Computed values

Compound & Space group & Case & Method & Result \\
\hline
bare Cu(111) surface & - & surface Cu atom (bonded to 9 Cu, and to N of the adsorbate; 0.2 Å above the adsorbate-free surface's top heavy atom) beside intact adsorbed tBuNH2, surface coverage 1.14 nm⁻² & r2SCAN on r2SCAN+rVV10 geometries & ground-state partial charge on Cu from Bader analysis 0.17 e; Q$_{Bader}$ of Cu (final state, incl. core-hole charge) 0.67 e \\
Cu$_{3}$Pd & Pm-3m, no. 221 & L1₂-ordered & DFT-r2SCAN & Bader charge of Cu on the site with 8 Cu and 4 Pd neighbors 0.13 e; q$_{Bader}$(Pd), 12-fold Cu-coordinated site -0.38 e \\
monoclinic hafnia & - & nearest-neighbor Cu$_\text{i}$–Sn$_\text{Hf}$ pair, charge +1, atom: Cu with 4 O at 1.92 to 2.41 Å, 1 Sn at 2.54 Å and 3 Hf at 2.68 to 2.82 Å, part of the defect & DFT-r2SCAN & ground-state q$_{Bader}$(Cu) 0.65 e \\